First-principles data

Q: What does DFT (r2SCAN) give for Fe2TiAl [P4/mmm]?
A: The ε″ (interband, 0.5 eV) is 27, the ε″ (interband, 0.75 eV) is 34, the ε″ (interband, 1 eV) is 30, the ε″ (interband, 1.25 eV) is 24, the ε″ (interband, 1.5 eV) is 21 and the ε″ (interband, 2 eV) is 19.

Q: What does DFT (r2SCAN) give for tetragonal CaY₄Cu₅ [P4/mmm, No. 123]?
A: The n(Y 4d) per atom summed over filled states is 2.3, the occupied Y 4d band centre relative to EF is -1.97 eV, the n(Cu 3d) per atom summed over filled states is 9.7 and the occupied Cu 3d band centre relative to EF is -3.10 eV.

Q: What does DFT (r2SCAN) give for CoPTe [Pmn21]?
A: The plasma frequency ωp is 1.28 eV, the root-mean-square Fermi velocity is 3.31 ×10⁵ m/s, the ρλ is 107 ×10⁻¹⁶ Ω m², the smallest principal plasma frequency is 1.15 eV, the largest intraband plasma frequency is 1.47 eV and the resistivity–mean free path product along the best axis is 92.0 ×10⁻¹⁶ Ω m².

Task: estimate the hybrid DFT (HSE06) result for cubic ZnTa₄S₈ [F4̄3m, No. 216].
Answer: calculated minimum direct energy gap 0.62 eV, calculated SOC-corrected band gap 0.61 eV and calculated lowest direct energy gap with spin–orbit effects 0.61 eV

Q: What does DFT (r2SCAN) give for trigonal K₃InC₁₂O₁₂F₁₈ [P3̄, No. 147]?
A: The formation energy per atom is -1.68 eV atom⁻¹.

Task: estimate the DFT (r2SCAN) result for hexagonal Hf₃Pd₂CuZn₃ [P6̄2m, No. 189].
Answer: shear modulus of elasticity 49.5 GPa, Young's modulus 133 GPa, Poisson coefficient 0.35, D_calc 11.3 g/cm³, B 144 GPa and universal anisotropic index 1.6

Task: estimate the r²SCAN+U result for monoclinic HgMn(SeO₄)₂ [C2/m, No. 12].
Answer: average spin moment ms per Mn site including the moments it induces 5 μ_B

Q: What does DFT (r2SCAN) give for rhombohedral ScCu₄Zn₂Al [R3̄m, No. 166]?
A: The atomic volume is 13.6 Å³ per atom.